DFT results

The reaction B-N + NH3 → B-NH2 + H-N of one molecule with one B-N bond in threefold-coordinated (sp²) amorphous BN (at one 1.5 Å bond picked as typical, with the attacked B bonded to 3 N, and the leaving N to 3 B at angles of 114° and 115° to the bond, in the product) was studied in r2SCAN+rVV10 (remark: the glass is a bond-switching model; other bonds change too), where its B–N distance for the scissile bond (attacked to departing atom) equals 3.07 angstrom, its separation between the B under attack and the incoming molecule's N equals 1.47 angstrom, its interatomic distance between the reacting molecule's N and the migrating H equals 3.32 angstrom and its separation between the departing nitrogen and the hydrogen being transferred equals 1.02 angstrom.